Simulation summary

r²SCAN predicts that amorphous InGaZnO4 (quenching rate = 270 K/ps) with one O atom replaced by N (charge +1, as N bonded to an O, with O bonded to Ga at 1.89 Å, Ga at 2.20 Å, and N bonded to Zn at 1.94 Å, Zn at 1.97 Å, Zn at 2.03 Å) (remark: a learned potential made the glass) has a bond length d(O-N) of 1.540 Å, a highest harmonic vibrational frequency of the defect atoms (host fixed) of 758 cm-1, a net charge on that O (Bader partitioning) of -0.92 e and a net charge on that N (Bader partitioning) of -0.89 e.
RPBE predicts that SiH4 on clean W(110) (coverage 0.88 per nm², reacted: split into SiH3 (on W) and H (on W), 1 Si-H bond opened) (remark: the same calculation in r2SCAN+rVV10 missed its lab check; other products may be lower) has a reaction energy for chemisorption from the gas, with reaction at the surface (negative = exothermic) of -2.54 eV.
PBEsol on rescaled r2SCAN geometries predicts that a self-supporting film (orientation (111), thickness 1.1 nm) of titanium nitride TiN (space group Fm-3m, No. 225) (9-atomic-layer slab with two Ti-terminated surfaces) has a g(E_F), electronic density of states per atom at the Fermi level of 0.715 states/(eV atom).
LC-ωPBE-D3(BJ)/SMD//B3LYP-D4 gives the aqueous Ge(OH)3-Cl + H3PO4 reaction (Ge-Cl cleavage) (associative attack at 1 molar etchant, with 3 more water molecules included explicitly) (remark: this method missed its lab check; the change with temperature is unreliable) a log10 of the Eyring rate constant per bond (s⁻¹) at 80 °C and 1 M etchant of 6.7 and a log10 of the Eyring rate constant per bond (s⁻¹) at 160 °C and 1 M etchant of 5.7.